First-principles data

1. graphite(0001), one impact of a neutral 42 eV Ar atom, incident along the normal, on a line that passes 0.70 Å from C at the top and 0.72 Å from C at the top, slab at 0 K, at the moment of the greatest force on the projectile: r2SCAN (remark: not checked against measurements; one trajectory, not a mean) PE vs. resting slab + distant projectile 19.84 eV
2. clean Si(100) (p(2×2), buckled dimers), one impact of a neutral 15 eV Ar atom, incident along the normal, on a line that passes 1.79 Å from Si at the top and 0.84 Å from Si 1.4 Å below the top, slab at 0 K, at the moment of the greatest force on the projectile: RPBE on r²SCAN geometries (remark: not checked against measurements; one trajectory, not a mean) PE vs. resting slab + distant projectile 6.13 eV